DFT results

Crystal	Symmetry	System	Functional	Remark	Result
monoclinic (P21/c) HfO2 with Ba on 3.12% of the cation sites and W on 3.12% of the cation sites	-	stress-free, one quasi-random Hf30BaWO64 cell	GGA-PBEsol	-	mean static relative permittivity at constant strain 19.7; ε_min^S (static, smallest principal value) 16.0; intermediate principal clamped static permittivity ε^S 20.5; highest principal static k value at fixed strain 22.5
gas-phase dissociative ionization e⁻ + AlMe2(iPr-amd) → AlMe(iPr-amd) + CH3⁺ + 2 e⁻	-	iPr-amd: N,N'-diisopropylacetamidinato	B2GP-PLYP-D3(BJ)//ωB97X-D3(BJ)	not checked against measurements	thermodynamic energy threshold E_thr at 0 K 13.40 eV
GaMe3 adsorbed on bare diamond(100), with symmetric dimers (2×1)	-	coverage 0.99 per nm², intact	r2SCAN+rVV10	partly dissociated, with a bond stretched by over 18%; at best metastable, as a reacted form is lower in r2SCAN+rVV10	adsorbate net charge from Bader analysis 0.96 e; shift in the local vacuum level above the surface upon adsorption -1.26 eV
Ru(acac)2(CO)₂* → Ru(acac)(CO)₂* + acac* on Ru(101̄5) with 4.1 CH₃ nm⁻² preadsorbed	-	1.69 nm² cell, acac: acetylacetonate	RPBE//rev-vdW-DF2	any barrier to entering the layer is left out; DFT didn't follow the whole path	Ea,app (from the gas-phase reactant) 2.76 eV
Hf(NMe2)4* on bare Ag(111)	-	adsorbed as the whole molecule, 0.87 per square nanometre	r2SCAN+rVV10	-	adsorbate net charge from Bader analysis 0.10 e; work function change upon adsorption -1.20 eV
bixbyite Y₂O₃	-	Y-site vanadium, 6-fold O-coordinated Y site, mean distance 2.28 Å, total magnetic moment 1 μB for q = +1 and 2 μB for q = 0	HISS	a real capture probably passes through an excited state; the carrier changes its orbital on the way; the host also self-traps holes; from an extrapolated curve; such barriers missed their lab check, and real ones can be far lower	classical barrier for hole capture at charge state 0 (configuration-coordinate diagram) 0.37 eV
ZrO₂ with the monoclinic P21/c structure, N incorporated on 3.12% of anion sites, O-site vacancies (1.56%) providing charge compensation	-	sharing the in-plane lattice of the polar phase's (001) film at -2% biaxial strain, in the orientation where its own energy is lowest, Zr₃₂O₆₁N₂ computational cell	r2SCAN+rVV10	not checked against measurements	calculated Eg (counting any defect levels) 3.76 eV
Fe	#229	interstitial Cl atom, ferromagnetic phase, Cl₂ pressure of 1 bar, in the absence of compound formation	RPBE	not checked against measurements; the small cell strains the interstitial, raising its energy	log10 of the equilibrium concentration of dissolved Cl in atoms per host atom at 100 °C -69.5; log10 of the equilibrium concentration of dissolved Cl in atoms per host atom at 400 °C -40.4; log10 of the equilibrium concentration of dissolved Cl in atoms per host atom at 800 °C -26.9
gas-phase ion-pair formation e⁻ + Pt(vtms)(CO)2 → Pt(vtms)(CO)⁻ + CO⁺ + e⁻	-	vtms: vinyltrimethylsilane	ωB97M-V//ωB97X-D3(BJ)	not checked against measurements	thermodynamic energy threshold E_thr at 0 K 14.63 eV
the gas-phase insertion WO2Cl2 + SiHCl → WO2(SiHCl2)Cl	-	-	collision theory for hard spheres 5 Å across	not checked against measurements; no saddle was found, and the real rate may be far lower; may be far slower at low pressure	common logarithm of an upper bound on the second-order rate coefficient in cm³ molecule⁻¹ s⁻¹ at 100 °C in the infinite-pressure limit -9.5; common logarithm of an upper bound on the second-order rate coefficient in cm³ molecule⁻¹ s⁻¹ at 200 °C in the infinite-pressure limit -9.5; common logarithm of an upper bound on the second-order rate coefficient in cm³ molecule⁻¹ s⁻¹ at 300 °C in the infinite-pressure limit -9.4; common logarithm of an upper bound on the second-order rate coefficient in cm³ molecule⁻¹ s⁻¹ at 400 °C in the infinite-pressure limit -9.4
polar Pca2₁ HfO₂ containing Gd on 6.25% of cation sites together with compensating O-site vacancies on 1.56% of O sites	-	film orientation (111), biaxial strain +2%, one Hf₃₀Gd₂O₆₃ SQS, switching path: uniform, via tetragonal	DFT-LDA	not checked against measurements; the tetragonal structure is no minimum here, so the path may pass by others	switching barrier Eb 49.7 meV per formula unit; ΔE(reversed − initial), same dopant site occupancy 16.5 meV per formula unit; half the switched polarization along c 46.9 μC/cm²
Al2O3 on GaN(0001)	-	Ga vacancy (charge +3; 6.1 Å into the GaN from the interface at the Ga face (0001) of GaN; nearest its centre are N at 0.2 Å, N at 1.6 Å and N at 1.6 Å) in a stack	PBEsol on HSE06 geometries	atoms' shifts narrowly missed their lab check; one small model of the interface; the glass has partly ordered; atoms move off their sites	defect-induced initial-state N 1s CLS of a single atom at 0.2 Å from the centre of the defect 4.69 eV; initial-state contribution to the defect-induced N 1s binding-energy shift ΔEB, averaged over 3 atoms at a distance of 1.6 Å from the defect center 2.22 eV; initial-state ΔBE(Ga 2p) due to the defect (single atom, lower ΔBE of 2 site types 3.0 Å from defect center) 0.94 eV; initial-state Ga 2p BE shift due to the defect for the atom with the higher of 2 distinct values 3.0 Å from its center 1.25 eV; initial-state ΔBE(Ga 2p) due to the defect (single atom, 3rd highest ΔBE of 3 site types 3.1 Å from defect center) 0.90 eV; initial-state ΔBE(Ga 2p) due to the defect (single atom, 2nd highest ΔBE of 3 site types 3.1 Å from defect center) 0.96 eV